When Ge at the Σ5 (001) twist GB in fcc Ir (Γ = 1/0.74 atoms/nm²) is calculated with RPBE (remark: only its sign in r2SCAN was checked against measurements), the Rice-Wang ΔW_sep per solute, most favorable free-surface site on either side of the fracture (< 0 embrittling) is -1.75 eV.

When Ga_As defect near the interface between Al₂O₃ and As-terminated GaAs(001) (9.4 Å into the GaAs from interface 2, the lower As-terminated (001) face of GaAs against Al2O3, at a site bonded to 4 Ga, Fermi level at the VBM of GaAs, against α-Ga and grey As) is calculated with DFT-r2SCAN (remark: one site in one model; not converged with the cell's size; not checked against measurements), the defect formation energy E_f for q = +1 is 2.52 eV, the defect formation energy E_f for q = 0 is 2.34 eV and the defect formation energy E_f for q = -1 is 2.51 eV.

When an O atom (bonded to 3 In; 3.46 Å from the defect) at an O vacancy (charge +2; the missing O was bonded to 3 In and 1 Zn; nearest metals In at 2.5 Å, In at 2.6 Å, Zn at 2.7 Å, In at 2.9 Å and In at 3.4 Å) in a-InGaZnO (In:Ga:Zn = 3:1:1) is calculated with DFT-r2SCAN (remark: not checked against measurements; a learned potential made the glass; without the cell's charged background, about 0.2 eV higher per unit of positive charge; with the core hole its sign may differ), the initial-state chemical shift of the O 1s binding energy from its mean in the defect-free film is -0.51 eV and the initial-state chemical shift of the O 1s XPS binding energy from the same atom's defect-free value is 0.07 eV.

We ran r2SCAN+rVV10 on atomic N adsorbed on fluorinated rutile GeO2(110), with 5.6 terminal F and 5.6 bridging F per nm² (coverage 0.93 per nm², reacted: NF (with F from the surface, on Ge)) (remark: not checked against measurements; depends on the slab's thickness; other products may be lower) and found that its energy change on reactive adsorption of the gas-phase molecule (negative if exothermic) is -0.39 eV.

When a W–vacancy defect pair (W(Hf)–V(O)) in ordered Hf₀.₅Zr₀.₅O₂ (space group Pc, no. 7) (polar orthorhombic phase, Hf and Zr in alternate (001) planes, charge +1, spin 1/2, on the O site with 2 Hf and 2 Zr at a mean 2.19 Å, about C1 symmetry, nucleus: W with 6 O at 1.94 to 2.16 Å, part of the defect and with the most spin) is calculated with DFT-HSE06 (remark: transition-metal guests' couplings missed their lab check; the orbital term is left out, and may be large; the isotropic part lacks core polarization; in a test radical the isotropic part was over 25% off the all-electron value), the b(¹⁸³W) (hyperfine tensor with A∥ = a + 2b) is -32.4 MHz.

When gaseous Fe(CO)4(NH3) (name: amminetetracarbonyliron) is calculated with G0W0@ωB97X-D3(BJ)//ωB97X-D3(BJ) (remark: not checked against measurements), the IE of occupied level 7, numbered from the top with degenerate levels merged is 15.7 eV, the IE of occupied level 8, numbered from the top with degenerate levels merged is 16.3 eV, the IE of occupied level 9, numbered from the top with degenerate levels merged is 18.3 eV, the IE of occupied level 10, numbered from the top with degenerate levels merged is 18.4 eV, the IE of occupied level 11, numbered from the top with degenerate levels merged is 18.5 eV and the IE of occupied level 12, numbered from the top with degenerate levels merged is 19.1 eV.

We ran RPBE//r2SCAN+rVV10 on the removal of one surface atom as AlF3(g) on rearranged form of fluorinated α-Al2O3(1-102), with terminal F and bridging F, after adsorbing 3.3 HF per nm² (surface unit cell of 1.22 nm²) (remark: not checked against measurements; a rebuilt layer, which a real surface needn't reach; an upper bound) and found that its E_removal (easiest site found, any ligands from the surface) is 1.58 eV.

We ran RPBE//rev-vdW-DF2 on Hf(N(CH₃)₂)3* → Hf(N(CH₃)₂)2* + N(CH₃)₂* on the Hf/N-terminated HfN(100) surface and found that its Ea from the adsorbed reactant is 0.90 eV.

When a Ga atom (bonded to 4 O at 1.83 to 1.87 Å) in amorphous In-Ga oxide (In:Ga = 1:1) (defect-free, quenched sample 5) is calculated with HSE06 on r2SCAN geometries (remark: such values missed their lab check; a learned potential made the glass; the sign means little, as η is near 1), the ⁷¹Ga C_Q is -9.6 MHz.

We ran ωB97M-V/C-PCM//B3LYP-D4 on the aqueous-phase oxidation of GeH₂(OH)-SiH₃ (a cluster representing SiGe) at the Ge-Si bond by the ClO⁻ ion (3 additional explicit water molecules, 1 M etchant, stepwise oxidation) (remark: this method missed its lab check; no saddle was found, so a constrained structure stands in for it) and found that its Gibbs free energy of the first transition state (Ge-O bond formation) relative to the separated reactants at 25 °C is 39.0 kJ/mol.

We ran rev-vdW-DF2 with HSE06 band edges on Co on Mg's site in MgZnO2 (space group Pmc21) (an ordered alloy, with the pure elements as reservoirs) (remark: not checked against measurements) and found that its ΔHf (EF = E_VBM + Eg/2) is 4.03 eV and its favored charge state for the Fermi level at the gap center is 1 e.

We ran binary-encounter-Bethe (BEB) theory on G0W0 levels//ωB97X-D3(BJ) on gaseous Ge(OEt) (name: ethoxogermanium) (remark: not checked against measurements) and found that its total electron impact ionisation cross-section at 8 eV is 0.281 Å², its total electron impact ionisation cross-section at 10 eV is 0.763 Å², its total electron impact ionisation cross-section at 12 eV is 1.35 Å², its total electron impact ionisation cross-section at 15 eV is 2.62 Å², its total electron impact ionisation cross-section at 20 eV is 5.12 Å² and its total electron impact ionisation cross-section at 30 eV is 8.57 Å².

We ran DFT-r2SCAN on Au at the Σ13 symmetric tilt grain boundary of bcc Mo with boundary plane (431) and tilt axis [1̄11] (solute swapped for a Mo atom 2.3 Å from the plane of the boundary, one per 1.01 nm² of boundary area) (remark: this method missed its lab check) and found that its E_seg vs. substitutional solute in bulk Mo (E_seg < 0: segregation favored) is -0.57 eV.

We ran DFT-r2SCAN on interstitial Sb in IrSi (space group Pnma) (remark: not checked against measurements; it pushes an atom of Si off its site) and found that its E_sol(Sb) vs. bulk Sb is 2.90 eV.

When Al dopant on the Hf site at the 180° (010) domain wall in orthorhombic Pca2_1 Hf₀.₅Zr₀.₅O₂ (tetragonal pattern maintained, polar layers aligned, layer-by-layer cation ordering along c, -2% biaxial strain orthogonal to the polar axis, defect charge q = -1, located at (0, 0, 0) of the non-polar parent cell, one defect per 53 Å² of wall) is calculated with HSE06 on r2SCAN+rVV10 geometries (remark: not checked against measurements; uncorrected for its images' field, which can attract the wall), the energy difference between the two domains (absolute value) is 0.010 eV.

When a Ti–Y defect pair (Ti(Al)–Y(Al)) in AlN (charge -1, spin 1, about Cs symmetry, nucleus: Al with 4 N at 1.84 to 1.90 Å, 3.15 Å from the atom with the most spin, mean of 2 alike) is calculated with r2SCAN on HSE06 geometries, the ²⁷Al quadrupolar coupling constant is -3.59 MHz and the integrated spin magnetization in the atom's Voronoi volume is 0.009 electrons.

When a lone Mo adatom at a square-microfaceted A step on Re(0001) is calculated with DFT-PBEsol (remark: the same calculation in r2SCAN+rVV10 missed its lab check on barriers), the terrace migration energy for hopping, upper terrace is 0.498 eV, the activation energy for adatom hopping along the foot of the step is 0.781 eV, the energy barrier for an adatom at the upper step edge to hop down to the lower terrace is 1.157 eV, the EES (hopping), descent saddle relative to terrace saddle is 0.807 eV, the energy barrier for an adatom at the upper step edge to descend by exchange with a step-edge atom is 0.654 eV and the Schwoebel barrier for exchange at the step edge (descent saddle less terrace saddle) is 0.303 eV.

When Au on Zr's site in monoclinic ZrO2 (space group P21/c) (charge 0, spin 1/2, about C1 symmetry, nucleus: Zr with 7 O at 2.06 to 2.25 Å, 4.77 Å from the atom with the most spin) is calculated with DFT-HSE06 (remark: this charge is never the stable one; the isotropic part is numerically unsure by about 3 MHz; the isotropic part lacks core polarization), the isotropic component of the ⁹¹Zr hyperfine tensor is -2.64 MHz.

We ran ωB97M-V/SMD//B3LYP-D4 on the wet-etch step in which HF in water breaks the Ge-O bond of Ge(OH)₃-OSiH₃ (cluster model of the oxide formed on SiGe) (plus 6 explicit H2O, etchant conc. 1 M, proceeding associatively) (remark: this method missed its lab check) and found that its reactant complex (RC) electronic energy relative to infinitely separated reactants is -55.5 kJ/mol, its electronic energy of TS1 (Ge–F bond formation) relative to the isolated reactants is -42.8 kJ/mol, its electronic energy of INT1 (adduct) relative to the isolated reactants is -70.0 kJ/mol, its electronic energy of TS2 (2 H transfers) relative to the separated reactants is -49.6 kJ/mol, its electronic energy ΔE of intermediate 2 (adduct) referenced to the free reactants is -57.9 kJ/mol and its electronic energy of the germanium–oxygen bond cleavage transition state (TS3) referenced to the infinitely separated reactants is -47.8 kJ/mol.

When tungsten interstitial in amorphous GeS₂ (net charge +4, mean of per-cell minimum-energy sites) is calculated with DFT-r2SCAN (remark: a learned potential made the glass; the guest binds to a flaw of the glass in some cells), the Bader charge of W is 1.75 e and the net spin moment is 0.0 Bohr magnetons.

When a surface O atom (bonded to 2 Zn, and to Si of the adsorbate; level with the adsorbate-free surface's top heavy atom) beside reacted SiH4 (split into SiH3 (on O) and H (on Zn)) on clean (101̄0) surface of wurtzite ZnO (areal coverage of 0.75 per square nanometer) is calculated with PBEsol ΔSCF on r2SCAN+rVV10 geometries (remark: its lab check passed, but had no case like this; other products may be lower), the O 1s binding energy (referenced to the vacuum level of the adsorbate-free surface, calibrated to one measured line) is 536.69 eV and the O 1s relative binding energy (substrate line set to zero) is 1.08 eV.

When one B atom on free-standing monolayer h-BN with a 21.8° tilt boundary of pentagons and heptagons, with B-B bonds (the relaxed defect's two sides differ, and one is called the upper, where it lands from above) is calculated with r2SCAN+rVV10 (remark: bonds of the sheet break open), the total magnetic moment is 1 Bohr magnetons.

We ran HSE06 ΔSCF on r2SCAN+rVV10 geometries on a surface Zn atom (bonded to 3 S, and to Cl of the adsorbate; 0.3 Å below the adsorbate-free surface's top heavy atom) beside intact adsorbed HfCl4 on bare zinc-blende ZnS(110) (coverage 0.82 per nm²) (remark: its lab check passed, but had no case like this) and found that its Zn 2p3/2 relative binding energy (substrate line set to zero) is -0.12 eV.

When the F-43m ZnSe host with chlorine incorporated at 1.56% of the selenium lattice positions (3.4×10²⁰ cm⁻³) (host at its undoped r2SCAN lattice constants, with an ordered array of neutral impurities) is calculated with DFT-r2SCAN (remark: the same calculation in HSE06 missed its lab check), the relative SOC correction to m_opt for the undoped host with rigid bands at the same electron concentration n is 0.0 %.

When a Ga atom (with a share of the trapped electrons; neighbours O at 1.90, 1.90 and 1.94 Å; nearest metal Ga at 2.66 Å; 1.47 Å from the defect) at an O vacancy (charge 0; the missing O was bonded to 1 In and 2 Ga; nearest metals Ga at 1.5 Å, Ga at 1.7 Å, In at 2.2 Å, Ga at 3.5 Å and Ga at 3.6 Å) in a-In-Ga-O (cation ratio In:Ga = 1:5) is calculated with HSE06 ΔSCF on r2SCAN geometries (remark: not checked against measurements; a learned potential made the glass), the gallium 2p core-level binding energy minus its mean value in the film without defects is -0.40 eV.

When the decomposition of CH₃CH₂OH* to CH₂CH₂OH* + H* over Ru(0001) in the presence of coadsorbed cyclopentadienyl (Cp) at 1.9 nm⁻² (1.59 nm² surface supercell) is calculated with harmonic transition-state theory on RPBE//rev-vdW-DF2 (remark: any barrier to entering the layer is left out), the log10 of the unblocked reaction probability per gas-surface encounter at 300 °C (no blocking by the layer) is -15.6.

When a shorted capacitor of polar (Pca21) Hf0.5Zr0.5O2 (001) between Ta-ended TaN(111) electrodes (8 cation planes thick, ordered alloy, rock-salt TaN strained to fit the film, abrupt single-domain model, polarization counted from cubic fluorite, with 1/2 O removed and 1/2 F added for each outermost cation at its top interface, polarized away from the top interface, at the interface that the polarization points toward) is calculated with r2SCAN+rVV10 (remark: not checked against measurements), the areal density of contacts between hafnium in the film and tantalum in the electrode is 13.9 per nm², the minimum Hf(film)–Ta(electrode) interatomic distance d_min is 2.91 Å and the average length of interfacial contacts between Hf atoms of the film and Ta atoms of the electrode is 3.30 Å.

When Ga diffusion via vacancies in WC (space group P6̄m2, no. 187) (W-site substitutional–vacancy pair, vacancy also on the W site) is calculated with DFT-r2SCAN (remark: not checked against measurements; activation energies built on it missed their lab check), the in-plane migration barrier, (001) plane is 3.21 eV, the upper bound on the barrier to 3D long-range migration, Em is 4.26 eV and the highest transition-state energy among the impurity hops, referenced to the ground-state impurity–vacancy complex is 0.78 eV.

When Pt occupying a lattice site of Si with additional H near the interface between a film of SiO₂ and its Si(001) substrate (3.6 angstroms inside the silicon from interface 1) is calculated with DFT-HSE06 (remark: one site in one model; not checked against measurements), the hydrogen binding energy at εF = ε_VBM(Si), taking interstitial H at a depth of 7.1 Å in Si as the reference (positive when binding is favourable) is 1.07 eV, the Eb (relative to H_i at 7.1 Å depth in Si, EF = EV + Eg/2 of Si, positive if bound) is 1.43 eV and the binding energy with respect to the hydrogen interstitial 7.1 Å deep in the silicon (positive when bound) for a Fermi level at the silicon conduction band edge is 1.59 eV.

When an O atom (bonded to 4 Zn; 3.44 Å from the defect) at interstitial H (charge -1; as H on metal; nearest metals Zn at 1.6 Å, Zn at 1.7 Å, Ga at 3.3 Å, Zn at 3.4 Å and Zn at 3.5 Å) in a-Ga-Zn-O (cation ratio Ga:Zn = 1:5) is calculated with HSE06 on r2SCAN geometries (remark: such values missed their lab check; a learned potential made the glass; usually not the lowest form at this charge; includes a lasting rearrangement of the glass), the nuclear quadrupole coupling constant C_Q of ¹⁷O is 1.42 MHz.

We ran HSE06 on r2SCAN geometries on a Ga atom (bonded to 4 O; 3.05 Å from the defect) at interstitial H (charge -1; as a hydroxyl; nearest metals Zn at 2.5 Å, Ga at 2.5 Å, Zn at 2.6 Å, Ga at 2.8 Å and Ga at 3.0 Å) in a-Ga-Zn-O (cation ratio Ga:Zn = 5:1) (remark: such values missed their lab check; a learned potential made the glass; metals trap two of the electrons) and found that its ⁷¹Ga C_Q is -19.7 MHz.

When a Ta interstitial in 4H-SiC (4H polytype, charge +2, spin 1/2, about Cs symmetry, nucleus: Si with 4 C at 1.84 to 2.01 Å and 1 Ta at 2.51 Å, 2.51 Å from the atom with the most spin, mean of 2 alike) is calculated with DFT-HSE06 (remark: the isotropic part lacks core polarization), the isotropic hyperfine constant a(²⁹Si) is 16.0 MHz and the silicon-29 dipolar hyperfine coupling constant (A∥ − A_iso)/2 is -1.39 MHz.